Y2Au [No. 62]
functional: r2SCAN, from the optical spectrum
free-carrier plasma frequency ωp: 2.49 eV

CsNa6Hg4 [P-6m2]
functional: r2SCAN, from the optical spectrum
free-carrier plasma frequency ωp: 2.26 eV

CaMg4Zn [No. 51], wavelength: 300, thickness: 10
functional: PBEsol, from the optical spectrum
free-carrier plasma frequency ωp: 4.95 eV

V6Fe7 [No. 166]
functional: r2SCAN, from the optical spectrum
free-carrier plasma frequency ωp: 2.36 eV